Computed values

amorphous SiO2 with 4.1 OH/nm², reaction [C2H3O2]* + Hf(OiPr)4 → OiPr* + [C2H3O2]Hf(OiPr)3 (Hf(OiPr)4 = tetraisopropoxohafnium) at a full inhibitor layer of acetic acid (bound by AcOH + OH* → C2H3O2* + H2O; 3.4 per nm²), less one molecule per cell,, 1.45 nm² cell
functional: r2SCAN+rVV10
remark: not checked against measurements; one patch of a glass that a learned potential made; the slab has a lower form
ΔE_rxn (separated reactants → adsorbed products): -1.71 eV
ΔE_rxn (separated reactants → separated products): -0.34 eV

isolated Cl⁰–Au⁰ atom pair, lowest electronic state found, relative to the separate atoms
functional: scalar-relativistic ωB97M-V
remark: not checked against measurements
V(r = 0.3 Å): 7823.0 eV
V(r = 0.35 Å): 5262.3 eV
V(r = 0.4 Å): 3650.8 eV
V(r = 0.45 Å): 2585.1 eV
V(r = 0.5 Å): 1872.6 eV
V(r = 0.6 Å): 1050.2 eV

Ru(0001) (clean surface), surface Ru atom (bonded to H and 9 Ru, and to C of the adsorbate; level with the adsorbate-free surface's top heavy atom; one of 2 alike) beside reacted SiMe3F (split into C2H6FSi (on Ru) and CH3 (on Ru)), coverage 0.99 per nm²
functional: r2SCAN+rVV10
remark: other products may be lower
interatomic distance between bonded Ru and H atoms: 1.97 Å
Ru-Ru bond length (min): 2.58 Å
max. Ru-Ru bond distance: 2.73 Å
surface–adsorbate Ru–C bond length: 2.37 Å

Mo(110) (clean surface), C atom (in CH3; bonded to 3 H, and to 3 Mo of the surface) of the adsorbed product of the step AlMe3 → AlMe2* + Me*, coverage 0.89 per nm²
functional: PBEsol ΔSCF on r2SCAN+rVV10 geometries
remark: not checked against measurements; the product may have lower forms
C 1s binding energy shift relative to C bonded to 3 H and Al in gas-phase trimethylaluminum, with the work function of the adsorbate-free surface added: -0.45 eV

aqueous-phase [Ru(NH3)3(OH)(H2O)2]2+, octahedral, doublet
functional: B3LYP-D4/C-PCM with no outer waters
shortest bond length from Ru to ammonia: 2.083 Å
longest bond length from Ru to ammonia: 2.124 Å
Ru–OH bond length: 1.927 Å
shortest Ru–Ow bond distance: 2.127 Å
max. ruthenium–water bond length r(Ru–Ow): 2.159 Å

abstraction reaction RuOF4 + SiCl3 → RuOF3 + SiCl3F in the gas phase
functional: ωB97M-V//ωB97X-D3(BJ)
remark: this method missed its lab check on transition metals' reaction enthalpies
ΔrH(298 K): -378.8 kJ mol⁻¹
Gibbs free energy change for the reaction at 100 °C and 1 bar: -387.9 kJ mol⁻¹
Gibbs free energy change for the reaction at 200 °C and 1 bar: -390.2 kJ mol⁻¹
Gibbs free energy change for the reaction at 300 °C and 1 bar: -392.5 kJ mol⁻¹
Gibbs free energy change for the reaction at 400 °C and 1 bar: -394.7 kJ mol⁻¹

amorphous Si3N4 with 4.3 NH2 and 4.3 NH per nm², reaction Ru(tmm)(CO)3 → Ru(tmm)(CO)2* + CO (Ru(tmm)(CO)3 = tricarbonyl(trimethylenemethane)ruthenium) at a full inhibitor layer of butylamine (bound by BuNH2 → C4H11N*; 1.7 per nm²), less one molecule per cell,, 1.16 nm² cell, gas at 10 Pa
functional: transition-state theory on HSE06-D3(BJ)//r2SCAN+rVV10
remark: not checked against measurements; its edge-sharing tetrahedra may be unusually reactive; one patch of a glass that a learned potential made; other bonds change too; the slab has a lower form; with estimated vibrations
EA (Arrhenius) for volatile product desorption at 250 °C: 0.17 eV
250 °C desorption rate constant of the gaseous product, as log10(k/s⁻¹): 12.6

rutile TiO2 with 1 Y for Ti and 1 F for O in 16 formula units, lowest arrangement found, stress-free, space group Cm
functional: GGA-PBEsol
remark: not checked against measurements; the rutile cell can't hold a distortion that may lower it
lowest Γ-point optical phonon frequency (48-atom cell, no LO-TO splitting): 30 cm⁻¹
highest zone-centre optical phonon frequency in the 48-atom cell without LO-TO splitting: 812 cm⁻¹

inward diffusion of H at the Ir(111) surface, 1.7 H atoms/nm², from its most stable site up to 2.15 Å deep to that 2.15 to 4.3 Å deep, no tunneling
functional: RPBE + harmonic transition-state theory on rescaled rev-vdW-DF2 geometries and vibrations
log₁₀[k(200 °C)/s⁻¹]: 9.3
log₁₀[k(300 °C)/s⁻¹]: 10.0
log₁₀[k(400 °C)/s⁻¹]: 10.5

CoCp2 adsorbed on bare Si(100), with buckled dimers (p(2×2)), coverage 0.85 per nm², intact
functional: r2SCAN+rVV10
remark: partly dissociated, with a bond stretched by over 18%
shortest bond from adsorbate Co to surface Si: 2.25 Å
shortest bond from adsorbate C to surface Si: 1.93 Å
largest Δd(Co-C) on adsorption: 1.274 Å
largest change in d(C–C) from the free to the adsorbed molecule: 0.106 Å
largest Δd(C-H) on adsorption: 0.022 Å

gas-phase dissociative ionization e⁻ + Rh(MeCp)(C2H4)2 → Rh(C2H4)2 + MeCp⁺ + 2 e⁻
functional: PBE0-D3(BJ)//ωB97X-D3(BJ)
remark: not checked against measurements; a ground state's spin is unsure
thermochemical threshold Eth(0 K): 11.22 eV

gas-phase DEA channel CuCl(PH3) + e⁻ → CuCl⁻ + PH3
functional: ωB97M-V//ωB97X-D3(BJ)
remark: not checked against measurements
thermochemical threshold Eth(0 K): 0.36 eV

interstitial H in amorphous InGaZnO4 of low density (5.53 g/cm³), 168-atom sample no. 1, Fermi level at the conduction band minimum, against ½H2
functional: DD-PBE0
remark: a learned potential made the glass; not checked against measurements; includes a lasting rearrangement of the glass
formation energy of a hydroxyl with two nearby trapped electrons at the most stable site in charge state -1: -0.58 eV

organosilicate glass (SiCOH) with CH2 as a quarter of its bridges (modelled as Si32C16O48H32), reaction Si-O + HBr → Si-Br + H-O of one molecule with one Si-O bond, at one 1.6 Å bond picked as typical, with the attacked Si bonded to 4 O, and the leaving O to 2 Si at an angle of 158° to the bond, before the molecule comes
functional: r2SCAN+rVV10
remark: the glass is a bond-switching model
Bader charge on the attacked Si atom: 3.27 e
Bader charge of the leaving oxygen: -1.64 e

Rh(CH2CHCH2)3 on O/Rh(111) at an O precoverage of 10.2 atoms/nm², 1.57 nm² cell
functional: rev-vdW-DF2
shortest C–Rh bond length between adsorbate and surface: 2.20 Å
r_max(Rh–C), adsorbate-internal bonds: 2.38 Å
r_max(C–C), adsorbate-internal bonds: 1.45 Å

the gas-phase dissociative ionization e⁻ + HfCpCl2 → HfCl2 + Cp⁺ + 2 e⁻
functional: CCSD(T)//ωB97X-D3(BJ)
remark: not checked against measurements; spin-contaminated
thermochemical threshold Eth(0 K): 13.02 eV